Simulation summary

Calculations on F4 Na1 Ti1 [Pbcn, orthorhombic] with r2SCAN+U, with HSE06's ε∞ yield a static dielectric constant of 6.5.
With HSEsol, we obtain for aluminium arsenide a static dielectric constant of 10.1. Experiment gives it a static permittivity of 10 (zincblende, low frequency).
Calculations on Ca1 Ge4 O9 [C2, monoclinic] with r2SCANh yield a static dielectric constant of 11.2.
With r2SCAN+U, with HSE06's ε∞, we obtain for spinel MnFe2O4 [Fd-3m] a static dielectric constant of 16.5. Experimentally, it has a static permittivity of 9.3 (polycrystal, 298 K).